BiO<sub>2</sub> (C2/c), (20-1) face, top layer a half-occupied layer of Bi, then 2 O; DFT (r2SCAN); filled surface-state level above E<sub>v</sub> 0.35 eV; energy of the lowest unoccupied surface state below the CBM 0.69 eV; average surface stress (f<sub>xx</sub> + f<sub>yy</sub>)/2 (positive in tension) -0.9 N/m